Simulation summary

We ran r2SCAN meta-GGA on Ir2Na2O7 [I4_1md] (remark: the magnetic order is undecided) and found that its largest atomic moment is 0.91 μB, its magnetisation is 0.00 T, its size of the spin polarisation at Fermi level is 0.00 % and its lead of parallel spins over the best other order is -13 meV per magnetic atom.
When Ni5Fe4 [C2/m] is calculated with r2SCAN meta-GGA, the largest atomic moment is 3.02 μB, the magnetisation is 1.76 T, the size of the spin polarisation at Fermi level is 58 % and the lead of parallel spins over the best other order is 58 meV per magnetic atom.
We ran r2SCAN meta-GGA on InMn3C [Pm-3m] (remark: the magnetic order is undecided) and found that its largest atomic moment is 3.20 μB, its magnetisation is 0.00 T, its size of the spin polarisation at Fermi level is 0.00 % and its lead of parallel spins over the best other order is -1 meV per magnetic atom.
We ran r2SCAN meta-GGA on Mn9Pd10Ge8 [Cm] and found that its largest atomic moment is 4.11 μB, its magnetisation is 0.73 T, its size of the spin polarisation at Fermi level is 9 % and its lead of parallel spins over the best other order is -12 meV per magnetic atom.
We ran r2SCAN meta-GGA on TbCeSe3 [R3c] (remark: 4f moments left out) and found that its largest atomic moment is 1.02 μB, its magnetisation is 0.00 T and its lead of parallel spins over the best other order is -0.6 meV per magnetic atom.
We ran r2SCAN meta-GGA on Fe3Si [I4/mmm] and found that its largest atomic moment is 2.61 μB, its magnetisation is 1.86 T, its size of the spin polarisation at Fermi level is 25 % and its lead of parallel spins over the best other order is 122 meV per magnetic atom. As measured, Fe3Si (Cu2MnAl type, Fm-3m) has an ordered moment of 2.15 μB (for Fe, Fe II site). As measured, Fe3Si (Fm-3m) has a saturation magnetisation of 1.24 T.
When K5As4 [I4_1/a] is calculated with r2SCAN+rVV10 (remark: the magnetic order is undecided), the largest atomic moment is 0.06 μB and the magnetisation is 0.04 T.
When MnCd2CuS4 [I-42m] is calculated with r2SCAN meta-GGA, the largest atomic moment is 3.96 μB, the magnetisation is 0.26 T, the size of the spin polarisation at Fermi level is 100 % and the lead of parallel spins over the best other order is 61 meV per magnetic atom.
We ran r2SCAN+rVV10 on In31MnAs31S [R3m] and found that its largest atomic moment is 4.18 μB, its magnetisation is 0.00 T and its lead of parallel spins over the best other order is -2 meV per magnetic atom.
We ran r2SCAN meta-GGA on Ta2AgSe4 [Pmm2] and found that its largest atomic moment is 0.27 μB, its magnetisation is 0.00 T and its lead of parallel spins over the best other order is -25.9 meV per magnetic atom.
When LiMgPt2Ru3IrO16 [Imm2] is calculated with r2SCAN meta-GGA, the largest atomic moment is 1.01 μB, the magnetisation is 0.00 T and the lead of parallel spins over the best other order is -12.9 meV per magnetic atom.
We ran r2SCAN meta-GGA on VO2 [Pbca] and found that its largest atomic moment is 0.81 μB, its magnetisation is 0.38 T and its lead of parallel spins over the best other order is 26 meV per magnetic atom.
When A15 SnZr3 [Pm-3n] is calculated with r2SCAN meta-GGA, the largest atomic moment is 0.17 μB, the magnetisation is 0.13 T, the size of the spin polarisation at Fermi level is 17 % and the lead of parallel spins over the best other order is 7 meV per magnetic atom.
When Fe9Te8 [P4mm] is calculated with r2SCAN meta-GGA (remark: the magnetic order is undecided), the largest atomic moment is 3.15 μB, the magnetisation is 0.00 T, the size of the spin polarisation at Fermi level is 0.00 % and the lead of parallel spins over the best other order is -111 meV per magnetic atom. When Fe1.125Te (alloy, P4/nmm) is measured, the ordered moment is 2.07 μB (for Fe, average per Fe, neutron diffraction).
We ran r2SCAN meta-GGA on TaZn3N4 [Pmn2_1] and found that its largest atomic moment is 0.20 μB, its magnetisation is 0.12 T, its size of the spin polarisation at Fermi level is 81 % and its lead of parallel spins over the best other order is 5 meV per magnetic atom.
When CdNi4Fe [F-43m] is calculated with r2SCAN meta-GGA, the largest atomic moment is 3.37 μB, the magnetisation is 0.82 T, the size of the spin polarisation at Fermi level is 57 % and the lead of parallel spins over the best other order is 42 meV per magnetic atom.
We ran r2SCAN+U+rVV10 on Co7Na3O14 [Cm] and found that its largest atomic moment is 1.04 μB, its magnetisation is 0.00 T and its lead of parallel spins over the best other order is -17 meV per magnetic atom.
We ran r2SCAN meta-GGA on Fe2AlC [P63/mmc] and found that its largest atomic moment is 1.61 μB, its magnetisation is 0.00 T, its size of the spin polarisation at Fermi level is 0.00 % and its lead of parallel spins over the best other order is -57.9 meV per magnetic atom.
When spinel Cr2ZnO4 is calculated with r2SCAN meta-GGA, the largest atomic moment is 2.40 μB, the magnetisation is 0.00 T and the lead of parallel spins over the best other order is -38 meV per magnetic atom.
We ran r2SCAN meta-GGA on NiCaNa2 [Cmcm] (remark: the magnetic order is undecided) and found that its largest atomic moment is 0.24 μB, its magnetisation is 0.00 T, its size of the spin polarisation at Fermi level is 0.00 % and its lead of parallel spins over the best other order is 0.0 meV per magnetic atom.
We ran r2SCAN+U+rVV10 on CuSiO3 [Pmma] and found that its largest atomic moment is 0.75 μB, its magnetisation is 0.00 T and its lead of parallel spins over the best other order is -3 meV per magnetic atom.
When Ta3VC4 [Pm-3m] is calculated with r2SCAN meta-GGA, the largest atomic moment is 1.30 μB, the magnetisation is 0.00 T, the size of the spin polarisation at Fermi level is 0.00 % and the lead of parallel spins over the best other order is -174 meV per magnetic atom.
When Mg14GdLiSe16 [I4/mmm] is calculated with r2SCAN meta-GGA (remark: the magnetic order is undecided), the largest atomic moment is 0.89 μB and the magnetisation is 0.02 T.
When RuNaO3 [Pnma] is calculated with r2SCAN meta-GGA, the largest atomic moment is 1.29 μB, the magnetisation is 0.00 T and the lead of parallel spins over the best other order is -151 meV per magnetic atom.
We ran r2SCAN meta-GGA on Nb2N3 [Ia-3] (remark: the magnetic order is undecided) and found that its largest atomic moment is 0.16 μB, its magnetisation is 0.07 T and its size of the spin polarisation at Fermi level is 4 %.
When Cr2CuKO4 [P-3m1] is calculated with r2SCAN+U, the largest atomic moment is 2.46 μB, the magnetisation is 0.00 T and the lead of parallel spins over the best other order is -2 meV per magnetic atom.
When NiMg3O4 [Pmmn] is calculated with r2SCAN+U (remark: the magnetic order is undecided), the largest atomic moment is 1.67 μB, the magnetisation is 0.00 T and the lead of parallel spins over the best other order is 0.0 meV per magnetic atom.
We ran r2SCAN+U on NaCaMg4Cr4Si5O20(AsO4) [I-4c2] and found that its largest atomic moment is 2.41 μB, its magnetisation is 0.00 T and its lead of parallel spins over the best other order is -1 meV per magnetic atom.
When Mo7Ta16AuO48 [P-1] is calculated with r2SCAN+U (remark: the magnetic order is undecided), the largest atomic moment is 1.87 μB, the magnetisation is 0.01 T and the lead of parallel spins over the best other order is -6 meV per magnetic atom.
We ran r2SCAN+rVV10 on Sr2Ca3As3 [P63/mcm] (remark: the magnetic order is undecided) and found that its largest atomic moment is 0.06 μB, its magnetisation is 0.05 T and its size of the spin polarisation at Fermi level is 4 %.
We ran r2SCAN meta-GGA on GdNaGe38Te8Se32 [P1] (remark: the magnetic order is undecided) and found that its largest atomic moment is 7.00 μB, its magnetisation is 0.04 T and its lead of parallel spins over the best other order is 0.0 meV per magnetic atom.
When SnNi2Y5 [I4/mcm] is calculated with r2SCAN meta-GGA, the largest atomic moment is 0.04 μB and the magnetisation is 0.02 T.